Computed values

HSE06 gives N on Si's site next to Zn on Si's site in diamond cubic Si in Fd-3m (charge 0, spin 1/2, about Cs symmetry, nucleus: Si with 4 Si at 2.35 to 2.36 Å, 3.84 Å from the atom with the most spin, mean of 2 alike) (remark: the isotropic part lacks core polarization) a principal ²⁹Si hyperfine value (smallest in size) of -3.25 MHz, a principal ²⁹Si hyperfine value (middle in size) of -3.36 MHz and a principal ²⁹Si hyperfine value (largest in size) of -11.2 MHz.